Task: estimate the DFT-PBEsol result for Al2CuPtRu2 (#123).
Answer: lowest optical phonon at the zone centre (negative if imaginary) 87.39 cm⁻¹